{"compound": "SnPb3S2Se2", "space_group": "No. 25", "system": "neutral vacant Pb site (Va_Pb) (site 2 of 3), 32-atom supercell, elemental reference states", "method": "optB88-vdW", "remark": "doubtful: it includes the strain energy of another functional's geometry", "ΔEf [eV]": 2.3}